Computed values

formula; space group; system; method; remark; maximum zone-center phonon frequency (no LO-TO splitting) [1/cm]
GeSiSn₂; P4̄m2; +0.5% biaxial strain in the (001) plane; GFN1-xTB (tight binding); without LO-TO splitting; 339
SnZrO3; R3m; +1% biaxial strain in the (0001) plane, other dimensions held; PBE+D3(BJ)-ATM; without LO-TO splitting; 548